Computed values

Calculations on CrCoPr2O6 (P21/c, No. 14) with r2SCAN yield a volume of 11 Å³ per atom. With r2SCAN, we obtain for Ca2Rh3Be (P63/mmc) a volume of 17 Å³ per atom. Calculations on NbSr2O3N (Cmcm, No. 63) with r2SCAN+rVV10 yield a density of 5.34 g/cm³, an energy above competing phases of -19 meV/atom and a cohesive energy of 6.19 eV/atom. Calculations on BeB6C (C2/m, No. 12) with r2SCAN yield a density of 2.52 g/cm³, an energy above competing phases of -37 meV/atom and a cohesive energy of 6.26 eV/atom. With PBE, we obtain for Cd3PI3 (Cmc21, No. 36) a formation energy of -0.5 eV per atom. Calculations on V2CrLi3O6 (C2/m, No. 12) with r2SCAN+U yield a formation energy of -2.5 eV per atom. With r2SCAN+rVV10, we obtain for BiPb2KO6 (C2/m, No. 12) a formation energy of -1.1 eV per atom. Calculations on KSrTiOsO6 (F-43m) with r2SCAN yield a formation energy of -2.5 eV per atom. Calculations on TcVCa2O6 (P21/c, No. 14) with r2SCAN linear response yield a Curie-Weiss temperature by linear response of -667 K. With r2SCAN+rVV10, we obtain for Zr2Sc3K3O10 (C2/m, No. 12) a shear modulus of 50 GPa and a Young's modulus of 125 GPa. Calculations on B2 RuV (Pm-3m, No. 221) (no spin) with r2SCAN yield a formation energy of -0.3 eV per atom. Calculations on half-Heusler RhScTe with HSE06 yield a computed least direct gap of 1.00 eV. With HSE06, we obtain for Sn2HgMgF6 (C2/c, No. 15) a computed least direct gap of 3.57 eV. With HSE06, we obtain for Hg3PI3 (Pm, No. 6) a computed band gap of 1.7 eV. With r2SCAN, we obtain for CuLi2F4 (Cmce, No. 64) an energy above competing phases of 42 meV/atom. Calculations on Sn2InK (C2221, No. 20) with r2SCAN yield a magnetic moment of 0.0 μB per atom.